Calculated properties

Crystal & Symmetry & Functional & Compression modulus [GPa] & expt. \\
\hline
FePtSi & Pnma & r2SCAN meta-GGA & 162 & - \\
B$_{2}$CS$_{2}$Si & P3m1 & r2SCAN meta-GGA & 56 & - \\
ClCsO$_{4}$ & P4/ncc & r2SCAN meta-GGA & 17 & ClCsO4 (Pnma): bulk modulus 15 GPa \\
Bi$_{2}$O$_{6}$U & P-3m1 & r2SCAN meta-GGA & 161 & - \\